At the HSE06 level, substitutional S adjacent to H in an interstitial position ($\mathrm{S_{C}}$–$\mathrm{H_{i}}$) in diamond (C) (charge 0, spin 1/2, about Cs symmetry, nucleus: C with 3 C at 1.51 to 1.54 Å and 1 S at 1.78 Å, 1.78 Å from the atom with the most spin) shows a smallest-magnitude principal component of the carbon-13 HFC tensor of 137 MHz, an A(¹³C) principal value (second largest in magnitude) of 138 MHz, a largest-magnitude principal value of the ¹³C hyperfine tensor of 167 MHz and a core polarisation term of the ¹³C isotropic HFCC of -8.55 MHz.
According to HSE06, C at the Al position adjacent to Ca at the Al position (CAl–CaAl) in sapphire (Al$_2$O$_3$) (charge +1, spin 1/2, about C1 symmetry, nucleus: C with 3 O at 1.28 to 1.30 Å, part of the defect, 2.71 Å from the atom with the most spin) (remark: a lower, rearranged state exists) has a smallest-magnitude principal component of the carbon-13 HFC tensor of -0.53 MHz, an A(¹³C) principal value (second largest in magnitude) of -0.81 MHz, a largest-magnitude principal value of the ¹³C hyperfine tensor of 1.58 MHz and a core polarisation term of the ¹³C isotropic HFCC of -0.03 MHz.
At the HSE06 level, Al at the Si position adjacent to a C antisite on the Si site (AlSi–CSi) in beta-CSi (3C polytype, charge 0, spin 1/2, about Cs symmetry, nucleus: C with 1 C at 1.59 Å, 2 Si at 1.94 Å and 1 Al at 2.19 Å, with the most spin) shows a smallest-magnitude principal component of the carbon-13 HFC tensor of 4.10 MHz, an A(¹³C) principal value (second largest in magnitude) of 5.15 MHz, a largest-magnitude principal value of the ¹³C hyperfine tensor of 139 MHz and a core polarisation term of the ¹³C isotropic HFCC of -52.1 MHz.